With LDA, we obtain for S substituting for Cl (site 2 of 3) in La4InCl5 (space group P-1) (1 in 20) (remark: doubtful: it includes the strain energy of another functional's geometry) a substitutional energy of 0.0 eV.
Calculations on tetragonal MgHfPt2Bi2 (space group I-42d, no. 122) with PET-OMat-S (machine-learned potential) yield a single-crystal elastic constant C44 of 41.99 GPa, a ν_VRH of 0.314, a polycrystalline longitudinal sound velocity of 3.476 km/s, a transverse acoustic velocity vT in polycrystalline form of 1.810 km/s and a θD^el of 211.0 K.
Calculations on the (101) surface of TaV2Mn3 (space group P4/mmm) (8.3 Å film) with GGA-PBEsol yield a calculated energy gap of 0.0 eV.
With r²SCAN, we obtain for ScCo4Au (space group F-43m) a volume of 13 Å³ per atom.